Crystal  Case  Functional  Remark  Result
H_i at the Pt(110)/β-Ga2O3(100) interface  1.89×10¹⁴/cm²  HSE06 hybrid DFT  the contact is strongly strained; a lone dopant may differ; an idealized interface; the same calculation in r2SCAN failed its lab check on Si and Ge  energy relative to the main interface site (as an interstitial, in the interior of β-Ga2O3) 1.58 eV; energy relative to the main interface site (as an interstitial, in the interface) 0.00 eV; energy relative to the main interface site (as an interstitial, in the interior of Pt) 1.03 eV
oxygen interstitial at the interface between CoSi2(001) and Si0.5Ge0.5(001)  1.62×10¹⁴/cm²  HSE06 hybrid DFT  the contact is strongly strained; an idealized interface; the same calculation in r2SCAN failed its lab check  energy relative to the main interface site (as an interstitial, in the interior of Si0.5Ge0.5) 0.11 eV; energy relative to the main interface site (as an interstitial, in the interface) 0.00 eV; energy relative to the main interface site (as an interstitial, in the interior of CoSi2) 1.15 eV
substitutional Sb on the As site at the As-terminated Al(001)/GaAs(001) interface  1.56×10¹⁴/cm²  HSE06 hybrid DFT  an idealized interface; the same calculation in r2SCAN failed its lab check on Si and Ge  energy relative to the main interface site (in place of As, in the interior of GaAs) 0.07 eV; energy relative to the main interface site (in place of As, in the third atomic layer of GaAs) 0.06 eV; energy relative to the main interface site (in place of As, in the first atomic layer of GaAs) 0.00 eV
Br as an interstitial at the interface of GaAs on Ge(110)  1.46×10¹⁴ per cm²  HSE06 hybrid DFT  another sort of site lies lower  energy relative to the main interface site (as an interstitial, in the interior of Ge) 0.33 eV; energy relative to the main interface site (in place of Ge, in the first atomic layer of Ge) -0.18 eV; energy relative to the main interface site (as an interstitial, in the interface) 0.00 eV
CoSi2(001)/Si(001) interface (sevenfold) with interstitial O  1.69×10¹⁴/cm²  r2SCAN meta-GGA  another sort of site lies lower; the contact is strongly strained; a lone dopant may differ; an idealized interface; this method failed its lab check  energy relative to the main interface site (as an interstitial, in the interior of Si) 0.37 eV; energy relative to the main interface site (as an interstitial, in the interface) 0.00 eV; energy relative to the main interface site (in place of Co, in the first atomic layer of CoSi2) -0.11 eV; energy relative to the main interface site (in place of Co, in the interior of CoSi2) 1.67 eV; energy relative to the main interface site (as an interstitial, in the interior of CoSi2) 1.66 eV
oxygen on an interstitial interface site of a NiSi2(001) film on Si(001)  1.69×10¹⁴/cm²  HSE06 hybrid DFT  a lone dopant may differ; an idealized interface; the same calculation in r2SCAN failed its lab check  energy relative to the main interface site (as an interstitial, in the interior of Si) 0.15 eV; energy relative to the main interface site (as an interstitial, in the interface) 0.00 eV; energy relative to the main interface site (as an interstitial, in the interior of NiSi2) 1.58 eV
N-for-Si substitution at the abrupt interface of SiO2 with (110)-oriented Si  1.59×10¹⁴/cm²  r2SCAN meta-GGA  another sort of site lies lower; energies inside the oxide are probably several eV too high; an idealized interface; this method failed its lab check  energy relative to the main interface site (in place of Si, in the interior of Si) 2.19 eV; energy relative to the main interface site (as an interstitial, in the interior of Si) 1.90 eV; energy relative to the main interface site (in place of Si, in the fifth atomic layer of Si) 2.16 eV; energy relative to the main interface site (in place of Si, in the third atomic layer of Si) 2.00 eV; energy relative to the main interface site (in place of Si, in the first atomic layer of Si) 0.00 eV; energy relative to the main interface site (in place of Si, in the interior of SiO2) 12.86 eV
Te in place of Si at the interface of C54-TiSi2(311) on Si(111)  1.3×10¹⁴ per cm²  r2SCAN meta-GGA  the contact is strongly strained; an idealized interface; this method failed its lab check  energy relative to the main interface site (in place of Si, in the interior of Si) 1.79 eV; energy relative to the main interface site (in place of Si, in the third atomic layer of Si) 0.57 eV; energy relative to the main interface site (in place of Si, in the second atomic layer of Si) 0.00 eV; energy relative to the main interface site (in place of Si, in the first atomic layer of Si) 0.48 eV; energy relative to the main interface site (in place of Si, in the first atomic layer of C54-TiSi2) 0.23 eV; energy relative to the main interface site (in place of Si, in the interior of C54-TiSi2) 0.64 eV
P substituting for Ge or Si at the Ti5Si3(0001)/Si0.5Ge0.5(111) interface  1.88×10¹⁴/cm²  HSE06 hybrid DFT  another sort of site lies lower; the contact is strongly strained; an idealized interface; the same calculation in r2SCAN failed its lab check  energy relative to the main interface site (in place of Ge, in the interior of Si0.5Ge0.5) 2.16 eV; energy relative to the main interface site (in place of Ge, in the third atomic layer of Si0.5Ge0.5) 1.49 eV; energy relative to the main interface site (in place of Si, in the second atomic layer of Ti5Si3) 0.00 eV; energy relative to the main interface site (in place of Si, in the interior of Ti5Si3) 0.78 eV
Fe in place of Al or Ga at the interface of AlAs on GaAs(001)  1.56×10¹⁴ per cm²  r2SCAN meta-GGA  -  energy relative to the main interface site (in place of Ga, in the interior of GaAs) -0.01 eV; energy relative to the main interface site (in place of Ga, in the eighth atomic layer of GaAs) -0.01 eV; energy relative to the main interface site (in place of Ga, in the fourth atomic layer of GaAs) 0.00 eV; energy relative to the main interface site (in place of Ga, in the second atomic layer of GaAs) 0.00 eV; energy relative to the main interface site (in place of Al, in the first atomic layer of AlAs) 0.01 eV; energy relative to the main interface site (in place of Al, in the interior of AlAs) 0.04 eV
Si0.5Ge0.5 on (110) Si with Zn substitution for either Ge or Si at the interface  1.19×10¹⁴/cm²  HSE06 hybrid DFT  the alloy is an ordered stand-in  energy relative to the main interface site (in place of Si, in the interior of Si) 0.53 eV; energy relative to the main interface site (in place of Si, in the second atomic layer of Si0.5Ge0.5) 0.00 eV; energy relative to the main interface site (in place of Ge, in the second atomic layer of Si0.5Ge0.5) 0.06 eV; energy relative to the main interface site (in place of Si, in the interior of Si0.5Ge0.5) -0.05 eV
S substituting for P at the In0.5Al0.5P/In0.5Ga0.5P(001) heterointerface  1.55×10¹⁴/cm²  HSE06 hybrid DFT  -  energy relative to the main interface site (in place of P, in the interior of In0.5Ga0.5P) 0.01 eV; energy relative to the main interface site (in place of P, in the first atomic layer of In0.5Ga0.5P) 0.02 eV; energy relative to the main interface site (in place of P, in the second atomic layer of In0.5Al0.5P) 0.00 eV; energy relative to the main interface site (in place of P, in the interior of In0.5Al0.5P) 0.00 eV
antimony replacing silicon at the interface of C54 TiSi2(111) on Si(001)  1.12×10¹⁴/cm²  HSE06 hybrid DFT  an idealized interface; the same calculation in r2SCAN failed its lab check  energy relative to the main interface site (in place of Si, in the interior of Si) 1.07 eV; energy relative to the main interface site (in place of Si, in the third atomic layer of Si) 0.34 eV; energy relative to the main interface site (in place of Si, in the first atomic layer of Si) 0.00 eV; energy relative to the main interface site (in place of Si, in the interior of C54-TiSi2) 1.05 eV
interfacial arsenic impurity on germanium lattice sites, NiGe(101) on Ge(111)  1.79×10¹⁴/cm²  HSE06 hybrid DFT  a lone dopant may differ; an idealized interface; the same calculation in r2SCAN failed its lab check  energy relative to the main interface site (in place of Ge, in the interior of Ge) 1.37 eV; energy relative to the main interface site (in place of Ge, in the third atomic layer of Ge) 1.07 eV; energy relative to the main interface site (in place of Ge, in the first atomic layer of NiGe) 0.00 eV; energy relative to the main interface site (in place of Ge, in the interior of NiGe) 0.64 eV
S in place of Si at the interface of Ti5Si3(10-11) on Si(001)  1.69×10¹⁴ per cm²  r2SCAN meta-GGA  another sort of site lies lower; the contact is strongly strained; a lone dopant may differ; an idealized interface; this method failed its lab check  energy relative to the main interface site (in place of Si, in the interior of Si) 2.33 eV; energy relative to the main interface site (in place of Si, in the seventh atomic layer of Si) 2.29 eV; energy relative to the main interface site (in place of Si, in the third atomic layer of Si) 1.18 eV; energy relative to the main interface site (in place of Si, in the first atomic layer of Si) 0.84 eV; energy relative to the main interface site (in place of Si, in the interface) 0.00 eV; energy relative to the main interface site (in place of Si, in the fourth atomic layer of Ti5Si3) 0.28 eV
Si0.75Ge0.25 on (110) Si with S substitution for either Ge or Si at the interface  1.19×10¹⁴/cm²  r2SCAN meta-GGA  the alloy is an ordered stand-in  energy relative to the main interface site (in place of Si, in the interior of Si) 0.09 eV; energy relative to the main interface site (as an interstitial, in the interior of Si) 0.19 eV; energy relative to the main interface site (in place of Si, in the fifth atomic layer of Si) 0.09 eV; energy relative to the main interface site (in place of Si, in the third atomic layer of Si) 0.08 eV; energy relative to the main interface site (in place of Si, in the second atomic layer of Si) 0.07 eV; energy relative to the main interface site (in place of Si, in the first atomic layer of Si) 0.07 eV